Computed values

r2SCAN predicts that orthorhombic MgPtGa2(111) surface (space group Cmcm) has a surface energy of 1.13 J/m².